Calculated properties

* AuLaPt3 (Imm2, orthorhombic): PET-MAD-S 1.6 (machine-learned potential) (remark: doubtful: the cell and its end members may not have kept one structure) enthalpy of mixing ΔH_mix from the I4/mmm end members LaAu4 and LaPt4 7.345 meV/atom